Simulation summary

LAK on r²SCAN geometries gives a hydroxyl's O at interstitial H (charge -1; with two electrons trapped on metals) in amorphous InGaZnO4 (cooled at 270 K/ps) (remark: such values missed their lab check; a learned potential made the glass; some sites may ionize in a larger cell; some sites aren't minima in HSE06; most sites include a lasting rearrangement of the glass; most sites are probably less stable than at charge +1) a size of the quadrupole coupling C_Q of ¹⁷O (mean over the 5 sites where it's bonded to 2 In and 1 Zn) of 5.27 MHz, a size of the quadrupole coupling C_Q of ¹⁷O (mean over the 3 sites where it's bonded to 1 In and 1 Ga) of 6.58 MHz, a size of the quadrupole coupling C_Q of ¹⁷O (mean over the 4 sites where it's bonded to 1 In, 1 Ga and 1 Zn) of 6.15 MHz and a size of the quadrupole coupling C_Q of ¹⁷O (mean over the 4 sites where it's bonded to 1 In and 2 Zn) of 5.95 MHz.